O vacancy near the amorphous SiO2/amorphous InGaZnO4 interface (layer: amorphous SiO2, distance from interface 2: 4.3 Å, bonded atoms: 2 Si) was studied in HSE06 (remark: one site in one model; one charge is only metastable; includes a wider rearrangement of the stack; not converged with the cell's size; this method missed its lab check), where its transition level above valence band of amorphous SiO2 (+2/0) equals 3.81 eV and its transition level below conduction band of amorphous SiO2 (+2/0) equals 3.66 eV.